DFT results

Compound	Symmetry	Theory	Result
TiZn3	No. 194	DFT-r2SCAN	states at the Fermi level per eV per atom of its element (Ti 3d) 1.38; states at the Fermi level per eV per atom of its element (Zn 3d) 0.014
Sr2TiNbO6	No. 123	r²SCAN+U	states at the Fermi level per eV per atom of its element (Sr 4d) 0.030; states at the Fermi level per eV per atom of its element (Ti 3d) 0.89; states at the Fermi level per eV per atom of its element (Nb 4d) 0.92; states at the Fermi level per eV per atom of its element (O 2p) 0.031
ScRh2Ge2	No. 139	DFT-r2SCAN	states at the Fermi level per eV per atom of its element (Sc 3d) 0.93; states at the Fermi level per eV per atom of its element (Rh 4d) 0.41; states at the Fermi level per eV per atom of its element (Ge 4s) 0.023; states at the Fermi level per eV per atom of its element (Ge 4p) 0.22
CrRh12Ir3	No. 123	DFT-r2SCAN	states at the Fermi level per eV per atom of its element (Cr 3d) 0.88; states at the Fermi level per eV per atom of its element (Rh 4d) 0.99; states at the Fermi level per eV per atom of its element (Ir 5d) 1.07
BaIr2BP	I4mm	DFT-r2SCAN	states at the Fermi level per eV per atom of its element (Ba 5d) 0.14; states at the Fermi level per eV per atom of its element (Ir 5d) 0.24; states at the Fermi level per eV per atom of its element (B 2p) 0.10; states at the Fermi level per eV per atom of its element (P 3p) 0.22
SrTiNbIr2	I-4m2	DFT-r2SCAN	states at the Fermi level per eV per atom of its element (Sr 4d) 0.40; states at the Fermi level per eV per atom of its element (Ti 3d) 0.90; states at the Fermi level per eV per atom of its element (Nb 4d) 0.95; states at the Fermi level per eV per atom of its element (Ir 5d) 0.22
LaAg2SnSe4	No. 10	r²SCAN+rVV10	states at the Fermi level per eV per atom of its element (Ag 4d) 0.056; states at the Fermi level per eV per atom of its element (La 5d) 0.12; states at the Fermi level per eV per atom of its element (La 4f) 0.023; states at the Fermi level per eV per atom of its element (Sn 5s) 0.31; states at the Fermi level per eV per atom of its element (Sn 5p) 0.053; states at the Fermi level per eV per atom of its element (Se 4p) 0.19
BaLa3Se4	Cmmm	r²SCAN+rVV10	states at the Fermi level per eV per atom of its element (Ba 5d) 0.43; states at the Fermi level per eV per atom of its element (La 5d) 0.80; states at the Fermi level per eV per atom of its element (La 4f) 0.19; states at the Fermi level per eV per atom of its element (Se 4p) 0.055
TaMn2FeC	No. 123	DFT-r2SCAN	states at the Fermi level per eV per atom of its element (Ta 5d) 0.24; states at the Fermi level per eV per atom of its element (Mn 3d) 0.53; states at the Fermi level per eV per atom of its element (Fe 3d) 0.30; states at the Fermi level per eV per atom of its element (C 2p) 0.017
Mg6PtGa2	No. 189	DFT-r2SCAN	states at the Fermi level per eV per atom of its element (Pt 5d) 0.15; states at the Fermi level per eV per atom of its element (Ga 4s) 0.042; states at the Fermi level per eV per atom of its element (Ga 4p) 0.68
BaCu3S3	No. 223	DFT-r2SCAN	states at the Fermi level per eV per atom of its element (Ba 5d) 0.015; states at the Fermi level per eV per atom of its element (Cu 3d) 0.27; states at the Fermi level per eV per atom of its element (S 3p) 0.38
Ca2Mg3Au2Al	Cm	DFT-r2SCAN	states at the Fermi level per eV per atom of its element (Ca 3d) 0.55; states at the Fermi level per eV per atom of its element (Au 5d) 0.056; states at the Fermi level per eV per atom of its element (Al 3p) 0.79
SrMg3Ge2	C2/m	DFT-r2SCAN	states at the Fermi level per eV per atom of its element (Sr 4d) 0.25; states at the Fermi level per eV per atom of its element (Ge 4s) 0.012; states at the Fermi level per eV per atom of its element (Ge 4p) 0.60
Ni5Rh4Zn	C2/m	DFT-r2SCAN	states at the Fermi level per eV per atom of its element (Ni 3d) 1.09; states at the Fermi level per eV per atom of its element (Rh 4d) 0.96; states at the Fermi level per eV per atom of its element (Zn 3d) 0.025
Sr2Zn4SnGe3	No. 115	DFT-r2SCAN	states at the Fermi level per eV per atom of its element (Sr 4d) 0.10; states at the Fermi level per eV per atom of its element (Zn 3d) 0.008; states at the Fermi level per eV per atom of its element (Sn 5s) 0.047; states at the Fermi level per eV per atom of its element (Sn 5p) 0.26; states at the Fermi level per eV per atom of its element (Ge 4s) 0.023; states at the Fermi level per eV per atom of its element (Ge 4p) 0.26
La2Ir3Sn	No. 166	DFT-r2SCAN	states at the Fermi level per eV per atom of its element (La 5d) 0.62; states at the Fermi level per eV per atom of its element (La 4f) 0.10; states at the Fermi level per eV per atom of its element (Ir 5d) 0.49; states at the Fermi level per eV per atom of its element (Sn 5s) 0.089; states at the Fermi level per eV per atom of its element (Sn 5p) 0.30